Computed values

With GGA-PBE, we obtain for the (010) surface of TiW3 [Cmmm] (6.7 Å film) a mean density of states in a window of roughly ±0.2 eV centred on E_F of 1.119 states/eV per atom.

Calculations on the (10-10) surface of HfTi2N3 [P-3m1] (5.3 Å film) with GGA-PBEsol yield a mean density of states in a window of roughly ±0.2 eV centred on E_F of 0.534 states/eV per atom.

Calculations on hcp zirconium (10-10) (d_slab = 11.0 Å) with DFT-LDA yield a mean density of states in a window of roughly ±0.2 eV centred on E_F of 1.382 states/eV per atom.

Calculations on B20 nickel monosilicide [P213] with GGA-PBEsol yield a mean density of states in a window of roughly ±0.2 eV centred on E_F of 0.334 states/eV per atom.

Calculations on a thin (010)-oriented layer of titanium monosilicide (slab thickness of about 13 Å) with optB88-vdW yield a mean density of states in a window of roughly ±0.2 eV centred on E_F of 0.675 states/eV per atom.

With WC, we obtain for titanium monosulfide (11-20) [P-6m2] (d_slab = 11.3 Å) a mean density of states in a window of roughly ±0.2 eV centred on E_F of 0.820 states/eV per atom.

Calculations on an isolated sheet of LiC12 [P6/mmm] (number of layers: 2) with PBE+D4 yield a mean density of states in a window of roughly ±0.2 eV centred on E_F of 0.139 states/eV per atom.

Calculations on α-titanium monoxide (100) [C2/m] (d_slab = 12.3 Å) with GGA-PBEsol yield a mean density of states in a window of roughly ±0.2 eV centred on E_F of 0.614 states/eV per atom.

With GGA-PBE, we obtain for hcp terbium (0001) [P63/mmc] (d_slab = 5.6 Å) (remark: doubtful: the cells may be in different spin or electronic states, so their differences needn't come from the stated change) a mean density of states in a window of roughly ±0.2 eV centred on E_F of 1.530 states/eV per atom, a spin polarization P close to the Fermi level of 17.41 % and a largest local spin magnetic moment μ_spin of 6.819 μ_B.

With revPBE, we obtain for a thin (10-10)-oriented layer of tantalum nitride (roughly 7 Å in thickness, outermost Ta sites occupied by Ru) a mean density of states in a window of roughly ±0.2 eV centred on E_F of 0.421 states/eV per atom.

Calculations on ordered Cd0.5Zn0.5 (11-20) [P-6m2] (d_slab = 10.2 Å) with GGA-PBEsol yield a mean density of states in a window of roughly ±0.2 eV centred on E_F of 0.325 states/eV per atom.

With GGA-PBEsol, we obtain for Na2LiTe3 (100) [Cmcm] (d_slab = 7.0 Å) a mean density of states in a window of roughly ±0.2 eV centred on E_F of 0.326 states/eV per atom.

With r2SCAN meta-GGA, we obtain for the (11-20) surface of WMoC2 [P-6m2] (7.2 Å film) (remark: doubtful) a mean density of states in a window of roughly ±0.2 eV centred on E_F of 0.363 states/eV per atom.

Calculations on a sheet of B2CTe [R3m] (2 layers) with r²SCAN+rVV10+SOC yield a mean density of states in a window of roughly ±0.2 eV centred on E_F of 0.242 states/eV per atom.

Calculations on ordered Hf0.5Ti0.5Si2 (010) [Amm2] (d_slab = 5.4 Å) with RPBE (remark: doubtful) yield a mean density of states in a window of roughly ±0.2 eV centred on E_F of 0.817 states/eV per atom.

Calculations on cubic zirconium nitride (001) (d_slab = 18.2 Å) with GGA-PBEsol yield a mean density of states in a window of roughly ±0.2 eV centred on E_F of 0.314 states/eV per atom.

Calculations on a (001) film of GeO2 (about 7 Å thick, with W for the outermost Ge) with GGA-PBEsol yield a mean density of states in a window of roughly ±0.2 eV centred on E_F of 0.285 states/eV per atom.

Calculations on CrNiTe2 [P-3m1] with GGA-PBEsol yield a mean density of states in a window of roughly ±0.2 eV centred on E_F of 0.720 states/eV per atom, a ⟨v_F⟩ of 3.744 10⁵ m/s, a spin polarization P close to the Fermi level of 29.04 % and a largest local spin magnetic moment μ_spin of 3.042 μ_B.

With GGA-PBEsol, we obtain for NiAuSn2 (11-20) [P-3m1] (d_slab = 12.5 Å) a mean density of states in a window of roughly ±0.2 eV centred on E_F of 0.606 states/eV per atom.

Calculations on the (110) surface of Ti [Fm-3m] (18.6 Å film) with r2SCAN meta-GGA yield a mean density of states in a window of roughly ±0.2 eV centred on E_F of 1.396 states/eV per atom.

Calculations on hcp Ru [P63/mmc] with r2SCAN meta-GGA yield a mean density of states in a window of roughly ±0.2 eV centred on E_F of 0.753 states/eV per atom and a ⟨v_F⟩ of 7.172 10⁵ m/s.

Calculations on the (100) surface of CaFeCoAs2 [I-4m2] (5.8 Å film) with PW91 (remark: doubtful: the cell's symmetry or starting geometry may have kept it from a lower structure) yield a mean density of states in a window of roughly ±0.2 eV centred on E_F of 0.941 states/eV per atom.

With DFT-LDA, we obtain for RuNi (110) [P4/mmm] (d_slab = 9.1 Å) a mean density of states in a window of roughly ±0.2 eV centred on E_F of 1.526 states/eV per atom.

With PBE+D3, we obtain for CsCl-type LiAg (110) [Pm-3m] (d_slab = 8.8 Å) (remark: doubtful) a mean density of states in a window of roughly ±0.2 eV centred on E_F of 0.312 states/eV per atom.

With optB86b-vdW, we obtain for a sheet of 3R-NbSe2 [R3m] (3 layers) a mean density of states in a window of roughly ±0.2 eV centred on E_F of 0.871 states/eV per atom.

With PW91, we obtain for HfWC (11-20) [P3m1] (d_slab = 4.6 Å) a mean density of states in a window of roughly ±0.2 eV centred on E_F of 0.572 states/eV per atom.

Calculations on TiTaSi4 (110) [F222] (d_slab = 4.1 Å) with DFT-LDA yield a mean density of states in a window of roughly ±0.2 eV centred on E_F of 0.682 states/eV per atom.

Calculations on ZnSnCTe (11-20) [R3m] (d_slab = 5.6 Å) with DFT-LDA yield a mean density of states in a window of roughly ±0.2 eV centred on E_F of 0.241 states/eV per atom.

Calculations on Ta5NbC6 (100) [C2/m] (d_slab = 4.7 Å) with GGA-PBEsol yield a mean density of states in a window of roughly ±0.2 eV centred on E_F of 0.676 states/eV per atom.

Calculations on a sheet of PtAsBr [P3m1] (4 layers) with optB88-vdW (remark: doubtful) yield a mean density of states in a window of roughly ±0.2 eV centred on E_F of 0.186 states/eV per atom.

With GGA-PBE, we obtain for a thin (001)-oriented layer of niobium (roughly 10 Å in thickness, outermost Nb sites occupied by Ti) a mean density of states in a window of roughly ±0.2 eV centred on E_F of 1.294 states/eV per atom.

Calculations on a thin (0001)-oriented layer of vanadium disilicide (roughly 8 Å in thickness, outermost V sites occupied by Ta) with GGA-PBEsol yield a mean density of states in a window of roughly ±0.2 eV centred on E_F of 0.704 states/eV per atom.